Si (silicon), sulfur-vacancy complex, charge +1, spin 1/2, about Cs symmetry, nucleus: S with 3 Si at 2.31 to 2.32 Å, part of the defect, 4.03 Å from the atom with the most spin by DD-PBE0 on HSE06 geometries -> ³³S quadrupolar coupling constant C_Q 22.8 MHz, net spin within the atom's Voronoi cell 0.008 electrons